Simulation summary

The (110) facet of cubic BiInRh (space group F-43m, cubic) (16.0 Å film) was studied in LDA, where its near-Fermi-level density of states (DOS, window half-width ≈ 0.2 eV) equals 0.500 states/eV per atom.
The (110) facet of tetragonal Ge4MoW (space group P4/mmm, tetragonal) (4.7 Å film) was studied in HSE, where its near-Fermi-level density of states (DOS, window half-width ≈ 0.2 eV) equals 0.500 states/eV per atom.
Within HSE, tetragonal Ag2Al (space group P4/nmm, tetragonal) (remark: doubtful) is found to have a near-Fermi-level density of states (DOS, window half-width ≈ 0.2 eV) of 0.345 states/eV per atom.
Within BLYP, the (110) facet of tetragonal CoY2Zn (space group P4/mmm, tetragonal) (4.8 Å film) (remark: doubtful) is found to have a near-Fermi-level density of states (DOS, window half-width ≈ 0.2 eV) of 0.997 states/eV per atom.